Computed values

r2SCAN ΔSCF on HSE06 geometries predicts that the mean line of the regular Si atoms inside the amorphous SiO2 in a stack of nitrided SiO<sub>2</sub> film on the Si(110) substrate (remark: one small model of the interface; the frozen core made Si's shifts 12% too large in test molecules; includes this model's interface dipole) has a Si 2p CLS vs. mean BE inside the Si of 4.03 eV.